First-principles data

* monoclinic GaInO₄Zn (P2/m), nitrogen–vacancy defect pair (N_{O}–V_{Ga}), chemically ordered cations, lowest-energy relaxed structure in each charge state: HSE06 (remark: the pair may not be bound; an unsure charge correction; not checked against measurements) relaxation volume (charge -3, Fermi level at the valence band top) 9.8 Å³, relaxation volume (charge -3, Fermi level at the conduction band bottom) -1.3 Å³
* Cu(111) with 1.1×10¹⁴ cm⁻² Br adsorbed on the terrace, etch step *Cu + *Br → CuBr(g) (the Cu is an adatom, and takes Br from the terrace), 0.88 nm² surface cell: RPBE//r²SCAN+rVV10 (remark: not checked against measurements) activation barrier 0.09 eV, reverse barrier (from the adsorbed products) 0.08 eV, overall barrier (largest rise from any state to a later one, desorption included) 1.50 eV